compound; case; functional; remark; result
bcc-Mo Σ5 (001) twist grain boundary containing Ni; solute coverage of 1.01 nm⁻²; RPBE; the same calculation in r2SCAN missed its lab check; solute segregation energy from its most stable site in bulk Mo to the most favourable segregation site (negative for exothermic segregation) -1.10 eV
interphase-boundary diffusion of Cl along coincidence-matched Mo(110)/Ta-terminated WC-prototype TaN(0001); domain-matched at 15:14 surface unit cells, 0.4° twist, TaN carrying strains of 1.4% and -0.7%; PBEsol; "the same calculation in r2SCAN missed its lab check; an idealized interface"; segregation energy from the energetically most favorable site in bulk molybdenum (negative if exothermic) -0.40 eV